{"formula": "monoclinic InAg2Te3", "sg": "Cc", "xc": "r²SCAN+rVV10", "mean Bader atomic volume of silver [Å3]": 24.8, "mean Bader atomic volume of indium [Å3]": 24.8, "mean Bader atomic volume of tellurium [Å3]": 39.8}
{"formula": "FeP4O12", "sg": "C2/c", "xc": "r²SCAN+U", "mean Bader atomic volume of iron [Å3]": 7.5, "mean Bader atomic volume of phosphorus [Å3]": 2.9, "mean Bader atomic volume of oxygen [Å3]": 16.3}
{"formula": "tetragonal Zn2CuTa", "sg": "P4mm", "xc": "r²SCAN", "mean Bader atomic volume of tantalum [Å3]": 15.9, "mean Bader atomic volume of copper [Å3]": 13.4, "mean Bader atomic volume of zinc [Å3]": 13.7}
{"formula": "orthorhombic Ga2Sr4Ba", "sg": "Cmmm", "xc": "r²SCAN", "mean Bader atomic volume of barium [Å3]": 39.4, "mean Bader atomic volume of strontium [Å3]": 35.6, "mean Bader atomic volume of gallium [Å3]": 49.8}
{"formula": "orthorhombic AlRu6Zr5", "sg": "Immm", "xc": "r²SCAN", "mean Bader atomic volume of zirconium [Å3]": 12.7, "mean Bader atomic volume of ruthenium [Å3]": 21.3, "mean Bader atomic volume of aluminum [Å3]": 8.8}
{"formula": "orthorhombic Tl4RbI5", "sg": "Immm", "xc": "r²SCAN+rVV10", "mean Bader atomic volume of rubidium [Å3]": 29.4, "mean Bader atomic volume of thallium [Å3]": 34.2, "mean Bader atomic volume of iodine [Å3]": 53.1}
{"formula": "hexagonal IrHf6Sb2", "sg": "P-62m", "xc": "r²SCAN", "mean Bader atomic volume of hafnium [Å3]": 17.2, "mean Bader atomic volume of iridium [Å3]": 27.4, "mean Bader atomic volume of antimony [Å3]": 29.6}
{"formula": "monoclinic PaLi5Se5", "sg": "C2/m", "xc": "r²SCAN", "mean Bader atomic volume of lithium [Å3]": 4.3, "mean Bader atomic volume of protactinium [Å3]": 19.4, "mean Bader atomic volume of selenium [Å3]": 41.2}
{"formula": "monoclinic Ga2InBa2As4", "sg": "C2/m", "xc": "r²SCAN+rVV10", "mean Bader atomic volume of barium [Å3]": 28.2, "mean Bader atomic volume of indium [Å3]": 20.6, "mean Bader atomic volume of gallium [Å3]": 16.4, "mean Bader atomic volume of arsenic [Å3]": 31.6}
{"formula": "Na6AmO6", "sg": "R-3", "xc": "r²SCAN", "mean Bader atomic volume of sodium [Å3]": 8.8, "mean Bader atomic volume of americium [Å3]": 13.9, "mean Bader atomic volume of oxygen [Å3]": 18.0}
{"formula": "hexagonal GaZnZr", "sg": "P6_3/mmc", "xc": "r²SCAN", "mean Bader atomic volume of zirconium [Å3]": 15.6, "mean Bader atomic volume of zinc [Å3]": 16.4, "mean Bader atomic volume of gallium [Å3]": 19.2}
{"formula": "monoclinic Np2ScBa3O9", "sg": "Cm", "xc": "r²SCAN+U", "mean Bader atomic volume of barium [Å3]": 23.8, "mean Bader atomic volume of scandium [Å3]": 8.4, "mean Bader atomic volume of neptunium [Å3]": 15.1, "mean Bader atomic volume of oxygen [Å3]": 14.5}
{"formula": "hexagonal Ni12U2P7", "sg": "P-6", "xc": "r²SCAN", "mean Bader atomic volume of uranium [Å3]": 18.2, "mean Bader atomic volume of nickel [Å3]": 10.4, "mean Bader atomic volume of phosphorus [Å3]": 14.0}
{"formula": "LaNb7O12", "sg": "P21/c", "xc": "r²SCAN", "mean Bader atomic volume of lanthanum [Å3]": 19.4, "mean Bader atomic volume of niobium [Å3]": 11.4, "mean Bader atomic volume of oxygen [Å3]": 12.5}
{"formula": "monoclinic Mg2CuCl6", "sg": "C2/m", "xc": "r²SCAN+U+rVV10", "mean Bader atomic volume of copper [Å3]": 10.4, "mean Bader atomic volume of magnesium [Å3]": 5.4, "mean Bader atomic volume of chlorine [Å3]": 28.8}
{"formula": "monoclinic C10H9ClN2O4", "sg": "P2_1", "xc": "r²SCAN+rVV10", "mean Bader atomic volume of carbon [Å3]": 8.8, "mean Bader atomic volume of hydrogen [Å3]": 5.5, "mean Bader atomic volume of oxygen [Å3]": 16.2, "mean Bader atomic volume of nitrogen [Å3]": 10.4, "mean Bader atomic volume of chlorine [Å3]": 27.1}